DFT results

## amorphous InGaZnO₄ generated with a cooling rate of 270 K/ps, Ga atom (bonded to 4 O; 3.78 Å from the defect) at an O vacancy holding two H (charge 0; as two H on metals; the missing O was bonded to 3 Zn; nearest metals Zn at 1.6 Å, Zn at 2.1 Å, Zn at 2.3 Å, Zn at 3.1 Å and In at 3.7 Å)
DFT (r2SCAN) results
remark: such values missed their lab check; a learned potential made the glass
quadrupole coupling C_Q of ⁷¹Ga: 26.7 MHz
field-gradient asymmetry η: 0.43